Computed values

| formula | space group | system | method | remark | result |
|---|---|---|---|---|---|
| rhombohedral In3Ga4P7 | R3m | - | PBEsol | - | bulk modulus B 75 GPa |
| BaAuInGa2 | Imm2 | - | PBEsol | - | cell volume per atom 23.6 Å³/atom |
| triclinic Nb2MoO8 | P1 | +2.4% biaxial strain in the (001) plane | LDA | - | cell volume per atom 14.0 Å³/atom |
| orthorhombic Y2Ir2In | Immm | -1.5% biaxial strain in the (100) plane | PBEsol | without LO-TO splitting | maximum zone-center phonon frequency (no LO-TO splitting) 197 cm-1 |